First-principles data

Compound & Symmetry & Case & Theory & Remark & Result \\
\hline
SiC & F-43m & Hf substituting for Si at the (111) coherent twin boundary, ortho-twin, in the 0 charge state & r2SCAN meta-GGA & not checked against measurements & E$_{seg}$ at the site nearest the fault plane, negative for binding 0.025 eV; minimum segregation energy among sites near the fault, negative if attractive -0.183 eV; Δγ per 1% of sites (dilute random solution estimate) -2.0 mJ/m² \\
Ru & P6$_3$/mmc & Pb_Ru at the unstable stacking fault along the 1/3[-12-10] slip path on (10-10) & r2SCAN meta-GGA & not checked against measurements & E$_{seg}$ at the site nearest the fault plane, negative for binding -0.951 eV \\